Computed values

At the r²SCAN+U level, Fe2O(AsO4) (Pnma) shows an atomic volume of 12.2 Å³/atom.

According to r²SCAN+U, ZnCoO2 (Pna21) has a largest local moment of 2.47 μB, a magnetisation μ0M of 0.00 T and a ferromagnetic stabilization energy relative to the lowest competing magnetic order of -27 meV per magnetic atom.